S1 Se1 Ta1 [R3m], sheet, 1-layer-thick film; LDA; N(E) within ~0.2 eV of E_F 0.817 states/eV per atom
Hg1 Pb1 S3 Zn1 [C2]; r2SCAN; avg. distance from Pb to its 4 NNs 2.873 angstrom
ScZr3Sn2 [P-4m2], Sb substituting for Sn, 1 in 8; r2SCAN+SOC; N(E) within ~0.4 eV of E_F 0.808 states/eV per atom
HfZr3Al2C2 [P3m1], Ge substituting for C (next to 6 Zr), 1 in 8; PBEsol; N(E) within ~0.4 eV of E_F 0.423 states/eV per atom